Q: What does hybrid DFT (HSE06) give for the point defect Fe_B in c-BN (charge 0, spin 5/2, about Td symmetry, nucleus: B with 4 N at 1.55 to 1.57 Å, 4.44 Å from the atom with the most spin, mean of 12 alike) (remark: in a test radical the isotropic part was over 25% off the all-electron value)?
A: The isotropic ¹¹B hyperfine coupling constant is -0.06 MHz and the b(¹¹B) (A∥ = a + 2b) is 0.29 MHz.

Task: estimate the PBEsol on HSE06 geometries result for a B_Mg-Ti_Mg pair in periclase (MgO) (charge -1, spin 1, about Cs symmetry, nucleus: B with 1 O at 1.35 Å, 1 Ti at 2.17 Å and 2 Mg at 2.51 Å, part of the defect, 2.17 Å from the atom with the most spin).
Answer: isotropic ¹¹B hyperfine coupling constant 111 MHz, b(¹¹B) (A∥ = a + 2b) 11.5 MHz and spin-up minus spin-down electron count in the atom's Voronoi cell 0.443 electrons